Calculated properties

compound & case & theory & remark & bond length Mo-O [Å] & bond length Mo-Cl [Å] & shortest bond length Mo-Cu (to the surface) [Å] & longest bond length Mo-Cu (to the surface) [Å] & height above the adsorbate-free surface's top heavy atom [Å] \\
\hline
pristine copper (111) substrate & Mo atom (in Cl2MoO; bonded to O and 2 Cl, and to 4 Cu of the surface) of the adsorbed product of the step MoO2Cl2 → MoOCl2* + O*, surface concentration Γ = 1.14 nm⁻² & r2SCAN+rVV10 & not fully relaxed in its magnetic state; the product may have lower forms & 1.66 & 2.32 & 2.39 & 3.12 & 2.2 \\